{"compound": "Y2Ni3PtGa2", "space_group": "No. 156", "method": "DFT-r2SCAN", "hyperbolic spectral bandwidth Δ(ħω) [eV]": 0.00, "mean interband ε″ (800–2500 nm)": 31}